Simulation summary

* Pd2B [Pnnm], Al substituting for B, 1 in 8: DFT-PBEsol average DOS within approximately ±0.4 eV of the Fermi level 0.273 states/eV per atom
* BiY2O2 [I4/mmm], Cl_{O} defect, 1 out of 10: DFT-r2SCAN average DOS within approximately ±0.4 eV of the Fermi level 0.105 states/eV per atom
* Sn2Au3Sr [P-1], neutral V_{Au} defect (12-fold site), 24-site supercell: DFT-HSE06 average DOS within approximately ±0.4 eV of the Fermi level 0.294 states/eV per atom
* NbWV2S8 [P3m1], neutral Li interstitial, 36-atom cell: r²SCAN+D3(BJ) average DOS within approximately ±0.4 eV of the Fermi level 0.294 states/eV per atom, DOS spin polarization near EF -53.79 %, total spin moment per cell 7.116 μB, maximum local spin moment 0.822 μB
* NbZr5C6 [C2/m], neutral V_{C} defect (site 2 of 2), 36-site supercell: DFT-PBEsol average DOS within approximately ±0.4 eV of the Fermi level 0.222 states/eV per atom
* orthorhombic VCaO3, Au_{V} defect, 1 out of 8: vdW-DF-cx average DOS within approximately ±0.4 eV of the Fermi level 0.309 states/eV per atom
* ZnPt6Sc [P4/mmm], Ga_{Zn} defect, 1 out of 4: DFT-r2SCAN average DOS within approximately ±0.4 eV of the Fermi level 0.625 states/eV per atom
* Mn2Fe2Co3Ni9 [Pmm2], Au substituting for Ni (site 7 of 9), 5.56% Au: DFT-PBEsol average DOS within approximately ±0.4 eV of the Fermi level 1.016 states/eV per atom, DOS spin polarization near EF -11.99 %, total spin moment per cell 40.62 μB, maximum local spin moment 2.924 μB
* Zn2NiRh4Hf [P4/mmm]: DFT-r2SCAN average DOS within approximately ±0.4 eV of the Fermi level 0.435 states/eV per atom, DOS spin polarization near EF -29.78 %, maximum local spin moment 1.156 μB
* Al3Pt4Ca2Si [P-4m2], Ga_{Al} defect (5-fold site), 1 out of 12: DFT-HSE06 average DOS within approximately ±0.4 eV of the Fermi level 0.373 states/eV per atom
* Hf2Ti2C3N [R-3m]: DFT-PBEsol average DOS within approximately ±0.4 eV of the Fermi level 0.242 states/eV per atom
* V3Te2 [I4/mmm], P_{Te} defect, 1 out of 10: OFR2 average DOS within approximately ±0.4 eV of the Fermi level 0.747 states/eV per atom